the tetragonal CSn$_{2}$Y$_{4}$(0 0 1) surface in I4/mmm, tetragonal was studied in learned potential, on a structure that it relaxed and DFT didn't, where its MLIP adsorption energy of N (MLIP-relaxed structure, no DFT relaxation) equals -0.41 eV.

Within learned potential, on a structure that it relaxed and DFT didn't, the tetragonal AuIr$_{2}$Rh$_{7}$(0 0 1) surface in P4/mmm, tetragonal is found to have a MLIP adsorption energy of N (MLIP-relaxed structure, no DFT relaxation) of 0.88 eV, a MLIP adsorption energy of O (MLIP-relaxed structure, no DFT relaxation) of 1.55 eV and an adsorption energy of N relative to that of O from a machine-learned potential, on a structure relaxed with that potential rather than DFT of -0.67 eV.